Simulation summary

Crystal & Symmetry & Method & Calculated band gap [eV] \\
\hline
thallium metavanadate & P21/m & HSE06 & 2.87 \\
MoSi2P4 & R3m & HSE06 & 0.95 \\
U7ThMn2N16 & Amm2 & HSE06 & 0.22 \\
Ce2Os3Si & R-3m & r2SCAN & 0.00 \\